First-principles data

At the ωB97M-V//ωB97X-D3(BJ) level, the gas-phase dissociative ionization e⁻ + NiOF → NiO + F⁺ + 2 e⁻ (remark: not checked against measurements; the double hybrid and the other functionals disagree) shows a thermochemical threshold at 0 K of 21.94 eV.
According to TASK on r2SCAN geometries, heavily germanium-doped GaN (P63mc, 6.25% of the gallium replaced, 2.7×10²¹ dopant atoms/cm³) (periodically repeated neutral dopants, lattice constants fixed at the undoped r2SCAN values, no SOC) (remark: not checked against measurements) has an E_V(doped) − E_V(undoped) with the host cores aligned of -0.078 eV, a valence-band-edge spectral weight after doping of 92 %, a Ge contribution to the valence band maximum of 0.3 %, an energy shift of the bottom of the conduction band on doping, with the cores of the host atoms lined up of -0.323 eV, an unfolded spectral weight of the conduction band minimum of 94 % and a projection of the CBM state onto Ge of 7.7 %.